Simulation summary

ZrSnO₄ (space group No. 164), Cl substituting for O (next to 3 Sn), site fraction 1/16 | PBE+D3(BJ) | substitutional energy 2.1 eV
Sn₃Ge₈C (space group No. 6), neutral interstitial H atom, supercell of 24 atoms | vdW-DF-C09 | average DOS within approximately ±0.4 eV of the Fermi level 0.166 states/eV per atom
rhombohedral vanadium(III) oxide, (0001) slab, 9.5-Å-thick slab | PBEsol | mean nearest-neighbour distance 1.876 angstrom | film thickness t from the outermost nuclear positions 8.315 angstrom | closest atom–atom distance 1.770 angstrom
Y₂Pt₂SiTe (space group No. 160), neutral Pt antisite on the Te site, supercell of 24 atoms | PBEsol | average DOS within approximately ±0.4 eV of the Fermi level 0.335 states/eV per atom
AgCuNiSn (space group No. 216), (110) slab, 6.6-Å-thick slab | PBE | WF 4.6 eV
Fe₂CoPd (space group No. 123) | PBE | average DOS within approximately ±0.2 eV of the Fermi level 0.720 states/eV per atom | ⟨vF⟩ 3.372 10⁵ m/s | spin polarization near the Fermi level -60.02 % | Hill shear modulus 72.06 GPa | VRH-averaged elastic modulus E 189.9 GPa | elastic constant C11 273.3 GPa
MoWTe₄ (space group No. 12) | PBE0@PBE | computed electronic band gap 1.8 eV
Bi₂Pd (space group No. 139), neutral Bi-site vacancy, -1.2% biaxial (001) strain, 27-atom supercell, Bi-rich conditions | r2SCAN+SOC (remark: doubtful: it includes the strain energy of another functional's geometry) | formation energy -0.4 eV